Crystal	Space group	Method	Hole mass (at 4° from [110]) [m_e]	Hole mass (at 19° from [1−10]) [m_e]
triclinic Mg7 Ni1 O16 Si4	P-1	r2SCAN+U	2.4	26